At the r2SCAN meta-GGA level, ordered Mg0.5Cd0.5S in P3m1, trigonal shows a calculated lowest direct bandgap of 2.49 eV.

At the r2SCAN meta-GGA level, YMgCu4 in F-43m shows a mean atomic volume of 15.3 Å³/atom.

At the r2SCAN meta-GGA level, PaRbCl6 in F-43m, cubic shows a calculated lowest direct bandgap of 2.96 eV.

According to r²SCAN+rVV10, CsAuS2 in P4/mbm (remark: without LO-TO splitting) has a top zone-centre optical mode of 333 1/cm.

At the r²SCAN+rVV10 level, ZnIn4SeS4 in R3m shows a mass per unit volume of 4.70 g cm⁻³, an E_hull (compound itself excluded from the hull) of 81 meV per atom and an atomization energy per atom of 3.40 eV per atom.

According to HSE06 hybrid DFT, SnRbCsClF3 in Pnma, orthorhombic has a calculated electronic band gap of 3.08 eV.

At the r2SCAN meta-GGA level, HfAuAl in P-6m2 shows a net magnetic moment μ of 0.00 μ_B/atom.

At the r2SCAN meta-GGA level, TaNbB4 in Cmcm shows a net magnetic moment μ of 0.00 μ_B/atom.

According to HSE06 hybrid DFT, Hg2Si2O5 in P1, triclinic has a ΔEf of -2.02 eV per atom.

At the r2SCAN meta-GGA level, PaSr3KO6 in R-3c, rhombohedral shows a mean atomic volume of 16.9 Å³/atom.

According to r2SCAN meta-GGA, RuMnAs in P4/nmm, tetragonal has a mass per unit volume of 8.05 g cm⁻³, an E_hull (compound itself excluded from the hull) of 34 meV per atom, an atomization energy per atom of 4.48 eV per atom and a DOS at the Fermi level of 0.44 per eV per atom.

At the r2SCAN meta-GGA level, SnIn2ZnN4 in I-4, tetragonal shows a mass per unit volume of 6.72 g cm⁻³, an E_hull (compound itself excluded from the hull) of 16 meV per atom and an atomization energy per atom of 3.66 eV per atom.

At the an optimally tuned hybrid (PBE-based) level, GaAcO3 in R-3c, rhombohedral shows a SR exact-exchange weight from optimal tuning of 25.1 % and a spread Ω of the Wannier function used in the optimal tuning of 1.41 Å².

At the r²SCAN, of the electrons alone, at long wavelengths level, Ta3Li4Na5S12 in P2/c, monoclinic shows a refractive index n of 2.400 and a double refraction of 0.373.

According to full matrix elements in PBEsol, on HSE06's bands, Mg2CaSb2 in P-3m1, trigonal (carriers: electrons) has an electron mobility μe (full matrix elements) of 160 cm²/Vs.

According to r²SCAN+rVV10, InSrN in P4/nmm, tetragonal has a spectral bandwidth of optical hyperbolicity of 0.67 eV, a CIELAB chroma of 9, a CIELAB L* of 63, a color coordinate a* of 9, a yellowness (b*) of -3 and a minimum plasma energy over polarizations of 1.56 eV.

At the DFT (PBE) level, PtZrP in P-6m2, hexagonal shows a ΔEf of -1.12 eV per atom.

At the r2SCAN meta-GGA level, barium selenite in R3m, rhombohedral (window: 700 1400) shows a frequency of the most intense Raman mode in the 700–1400 cm⁻¹ range of 752 1/cm, a Raman scattering efficiency of the strongest peak in the 700–1400 cm⁻¹ range of 312.1 10⁻⁹ per cm and steradian, a total Raman scattering efficiency in the 700–1400 cm⁻¹ range (excluding LO modes) of 312.1 10⁻⁹ per cm and steradian, a Raman peak area ratio A(strongest, 700–1400 cm⁻¹)/A(total above 50 cm⁻¹) for non-LO modes of 34 % and a maximum phonon frequency ω_max at the Gamma point (no NAC) of 752 1/cm.

At the vdW-DF-cx level, bismuth orthoarsenate in Cmcm, orthorhombic shows a net magnetic moment μ of 0.00 μ_B/atom.

According to a learned potential, quasi-harmonic to first order, on a structure that the potential relaxed and DFT didn't, MgRh6PbB in F-43m has a MLIP-predicted CLTE at room temperature, averaged over the three axes of 8.8 10⁻⁶/K, an average linear CTE (300–1000 K, MLIP) of 9.4 10⁻⁶/K, a Grüneisen γ (300 K, ML potential) of 2.00, a MLIP-predicted isochoric thermal pressure coefficient at room temperature of 5.28 MPa/K, a MLIP-predicted coefficient of thermal expansion αa at room temperature of 8.8 10⁻⁶/K and a linear thermal expansion coefficient along the b axis at room temperature from a machine-learned potential of 8.8 10⁻⁶/K.

According to r²SCAN+rVV10, Tl2Au2Br in I4/mmm, tetragonal has a calculated electronic band gap of 0.00 eV.

According to DD-r²SCANH with spin-orbit coupling, MoSr3O6 in R-3, rhombohedral has a difference between the lowest direct and fundamental band gaps (E_dir − Eg) in DD-r2SCANH of 0.16 eV.

According to Boltzmann equation in PBEsol, ferroelectric orthorhombic zirconium(IV) oxide (temperature: 300) has an average lattice thermal conductivity at room temperature from the Boltzmann transport equation (PBEsol) of 9.19 W/(m·K). As measured, ZrO2 (phase not stated) has a thermal conductivity of 2 W/(m K) (273 to 1473 K).

According to r2SCAN meta-GGA, Nb2CsHO5 in P41, tetragonal has a mean atomic volume of 15.8 Å³/atom.